Task: estimate the EAM (force field) result for Fe5Co3Ni6 in Cm.
Answer: lowest optical phonon at the zone centre (negative if imaginary) 69.82 cm⁻¹

Q: What does r2SCAN+D3(BJ) give for C5H4N2O3Se2 in P-1 (on the lattice of C5H4N2O3S2)?
A: The theoretical band gap is 2.13 eV.

Task: estimate the GGA-PBEsol result for Hf5Fe4Al in P4/mmm.
Answer: density 12.22 g/cm³, mean distance to the nearest neighbour 2.694 Å, lattice constant a 3.104 Å, lattice constant c 16.12 Å and mean distance from the Al site to its 14 nearest neighbours 3.032 Å

Task: estimate the SevenNet-0 (machine-learned potential) result for AgCuHgSnSe4 in Aem2.
Answer: shear modulus (Hill average) 7.90 GPa, Young's modulus (Hill average) 22.37 GPa, highest zone-centre vibration of the computed cell 216.9 cm⁻¹, energy relative to the I-4 order 37.14 meV/atom, Poisson's ratio (Hill average) 0.415 and longitudinal speed of sound in a polycrystal 2.994 km/s

Q: What does BEEF-vdW give for VNiGe in P-62m?
A: The net magnetic moment is 0.44 μB/atom.

Q: What does r²SCAN give for AuSn4InSb4 in P2 (at 3 GPa) (remark: doubtful: this method may have relaxed the cell to another structure than the given one)?
A: The density of states within about 0.2 eV of the Fermi level is 0.420 states/eV per atom.

Task: estimate the MS-PBEl result for MgB4 in Pnma.
Answer: mean electron effective mass 0.45 m_e

Task: estimate the TASK result for C28H30O2S2 in P-1.
Answer: mean electron effective mass 2.06 m_e